Formula  Space group  System  Method  Remark  Result
trigonal MgCd2ZnSe4  P3m1  -  SevenNet-l3i5 (machine-learned potential)  -  formation enthalpy -0.78 eV per atom
tetragonal YRh2Zn4  P4_2/mnm  (100)-oriented surface, 11.0 Å slab  PBEsol  -  density of electronic states g(E) within roughly 0.2 eV on either side of the Fermi level 0.354 states/eV per atom
orthorhombic Hf3Zr5Au8In4  Amm2  -  MACE-MPA-0 (machine-learned potential)  -  bulk modulus 126 GPa
orthorhombic Al5P2Sb3  Imm2  (100)-oriented surface, 6.2 Å slab  sX-LDA  -  calculated minimum vertical band gap 0.739 eV
orthorhombic Ni13Au3  Amm2  Li_Au center (next to 2 Au and 10 Ni), substituted fraction x = 1/6  r2SCAN  doubtful: it includes the strain energy of another functional's geometry  energy of substitution -0.78 eV
orthorhombic InGa7Sb8  Pmm2  In_Ga⁰ center (site 3 of 5), cell size N_atoms = 32  HSE06  -  calculated widest DOS gap near the Fermi level E_F 0.729 eV; calculated energy gap between occupied and unoccupied states 0.729 eV
triclinic Au4InSi  P-1  (100)-oriented surface, 8.9 Å slab  HSE06  -  calculated E_gap 0.00 eV
orthorhombic Cs4Au2AsBi  Amm2  Vac_As⁰ center, 32-atom supercell, referenced to the pure elements  AM05  doubtful: it includes the strain energy of another functional's geometry  formation energy E_f 2.65 eV